Simulation summary

Calculations on Heusler FeCo2Ge with PET-OMat-S (machine-learned potential) yield a volume of 11.8 Å³/atom.